Calculated properties

HSE06 hybrid DFT gives Ce at the In position in ZnInGaO4 (indium gallium zinc oxide) (space group R3m, No. 160) (ordered model, q = +1) (remark: its small supercell probably lowers the symmetry) a nearest-neighbor Ce–O distance (3 O atoms) of 2.24 Å, a harmonic cerium–oxygen stretch constant for the 3 closest oxygen atoms of 5.1 eV/Å², a Ce–O distance (4th to 6th nearest O atoms) of 2.25 Å and a bond-stretching force constant k between Ce and its 4th through 6th closest O atoms of 4.7 eV/Å².

RPBE predicts that Bi diffusion in bulk Cu (remark: the same calculation in r2SCAN missed its lab check) has a Q (formation + migration) of 1.27 eV.

HSE06 on r²SCAN geometries predicts that an O atom (bonded to 3 In and 1 Zn; 3.05 Å from the defect) at interstitial H (charge -1; as H on metal; nearest metals Zn at 1.7 Å, In at 1.8 Å, In at 2.6 Å, In at 3.3 Å and Ga at 3.7 Å) in a-In–Ga–Zn–O with cation ratio In:Ga:Zn = 3:2:1 (remark: such values missed their lab check; a learned potential made the glass; usually not the lowest form at this charge) has a ¹⁷O quadrupolar coupling constant C_Q of -1.09 MHz.

r²SCAN on r²SCAN+rVV10 geometries gives the adsorbed product of the step S-H* + MoO2Cl2 → S-MoO2Cl* + HCl on Ge(100)-(2×1), with one SH and one H on each dimer, and every SH on the same side of the row (coverage 0.78 per nm²) (remark: the product may have lower forms) a ΔE_vac relative to the adsorbate-free surface of 0.19 eV.

ωB97M-V/SMD//B3LYP-D4 predicts that the cleavage of the Ge–Si bond by aqueous OH⁻ in the Ge(SiH3)(OH)2-SiH3 cluster model of SiGe (2 additional explicit water molecules, 1 M etchant, associative mechanism) (remark: this method missed its lab check) has a ΔE_elec of the product complex vs. separated reactants of -78.1 kJ/mol.

RPBE on r²SCAN geometries predicts that one impact of a neutral 25 eV Kr atom on amorphous SiO2 with 1.4 free OH per nm² (incident along the normal, aimed at a point 0.1 Å from the highest Si atom, on a line that passes 1.28 Å from O at the top and 1.96 Å from H 0.1 Å above the top, slab at 0 K, at the moment of the greatest force on the projectile) (remark: not checked against measurements; one trajectory, not a mean; a learned potential made the glass) has a potential energy with respect to the substrate at rest and the projectile at infinite separation of 11.34 eV.

DD-r²SCAN gives As at the O position in alpha-alumina (net magnetization 0 μB (q = +3), 1 μB (q = +2), metastable geometry for q = +2) (remark: it has rearranged away from the named sites; one charge is never the lowest (negative U); from an extrapolated curve; such barriers missed their lab check, and real ones can be far lower) a classical barrier for electron capture at charge state +3 (configuration-coordinate diagram) of 1.27 eV.

HSE06 on r²SCAN geometries gives substitutional P on the As site at the As-core 30° Shockley partial in GaAs (gallium arsenide) (space group F-43m, No. 216) (Burgers vector 1/6⟨112⟩, line along ⟨110⟩, glide plane (111), core structure: glide set, with its core atoms paired along the line, one defect per 16.0 Å of line) (remark: the same calculation in r2SCAN missed its lab check in Si) a defect–dislocation binding energy at E_F = E_V + 0.12 eV, positive for attraction of 0.11 eV and a defect–dislocation binding energy at E_F = E_V + 0.93 eV, positive for attraction of 0.11 eV.

collision-limit rate theory on ωB97M-V//ωB97X-D3(BJ) gives the exchange reaction TiHI3(g) + AlH3(g) → TiH2I2(g) + AlH2I(g) (remark: not checked against measurements; no saddle was found, and the real rate may be far lower; the pair may be trapped as a complex) a common logarithm of an upper bound on the high-pressure-limit reaction probability per collision at 100 °C of -2.8, a common logarithm of an upper bound on the high-pressure-limit reaction probability per collision at 200 °C of -1.9, a common logarithm of an upper bound on the high-pressure-limit reaction probability per collision at 300 °C of -1.3 and a common logarithm of an upper bound on the high-pressure-limit reaction probability per collision at 400 °C of -0.8.

PBEsol + Kubo-Greenwood predicts that random vacancies on the Zr sublattice of Al3Zr4 (space group P6/mmm, No. 191) (6.2 defects per 100 total sites or 11% of Zr sites, initial moments parallel, no phonons, isotropic average, spin-up and spin-down conductivities summed) (remark: spin mixing could raise it; many defects may have changed form on relaxing; relaxed without spin) has a residual electrical resistivity of 122 μΩ-cm and a ratio of residual resistivity ρ_0 to defect content of 20 μΩ cm per % of sites.

r²SCAN+rVV10 predicts that a shorted metal-ferroelectric-metal structure of Pca2_1 Hf0.5Zr0.5O2(001) with W(110) as top and bottom electrodes (8 cation planes thick, ordered alloy, bcc W strained to fit the film, single domain, polarization counted from cubic fluorite, with Sn in place of all the outermost cations at its top interface, polarized away from the top interface, planes counted from the interface that the polarization points away from) (remark: not checked against measurements; an interface reacted) has an avg. cation Bader charge, cation plane no. 1 of 1.80 e, an avg. cation Bader charge, cation plane no. 2 of 2.67 e, an avg. cation Bader charge, cation plane no. 3 of 2.67 e, an avg. cation Bader charge, cation plane no. 4 of 2.67 e, an avg. cation Bader charge, cation plane no. 5 of 2.67 e and an avg. cation Bader charge, cation plane no. 6 of 2.67 e.

rev-vdW-DF2//r²SCAN+rVV10 gives the reaction Zr(tfac)2* + F* + Htfac(g) → Zr(tfac)3* + HF(g) (tfac = trifluoroacetylacetonate) at the added Zr atom (originally bonded to 6 F) on β-ZrF4(100) plus one ZrF4 formula unit (1.54 nm² surface cell) (remark: not checked against measurements; crowded by its periodic images) an energy of reaction for ligand uptake of 0.03 eV.